First-principles data

Crystal; Symmetry; System; Method; Remark; ⁶⁹Ga principal hyperfine coupling constant (smallest in magnitude) [MHz]; ⁶⁹Ga A-tensor eigenvalue of intermediate magnitude [MHz]; Principal value of A(⁶⁹Ga) with the greatest magnitude [MHz]
β-Ga2O3; C2/m; Sr_Ga defect, charge +1, spin 1, on the Ga site with 6 O at a mean 2.00 Å, about Cs symmetry, nucleus: Ga with 6 O at 1.92 to 2.07 Å, 3.24 Å from the atom with the most spin, mean of 2 alike; HSE06; "a lower, rearranged state exists; the isotropic part lacks core polarization"; -15.1; -15.6; -15.9
wurtzite GaN; P63mc; (Mg_Ga + Mn_Ga) complex, charge +1, spin 1, about Cs symmetry, nucleus: Ga with 4 N at 1.93 to 2.05 Å, 3.19 Å from the atom with the most spin; HSE06; the isotropic part lacks core polarization; 23.8; 23.9; 28.6